Simulation summary

- MgZnO2 [Cmmm], -1.6% biaxial strain in the (001) plane: PBE+D3 E$_{strained}$ − E$_{unstrained}$ 2.316 meV/atom, average in-plane normal stress (+ tensile, − compressive) -1.678 GPa
- zinc blende SiGe [F$\bar{4}$3m], +1.6% biaxial strain parallel to (110), zero out-of-plane strain: PBEsol E$_{strained}$ − E$_{unstrained}$ 6.461 meV/atom, average in-plane normal stress (+ tensile, − compressive) 3.054 GPa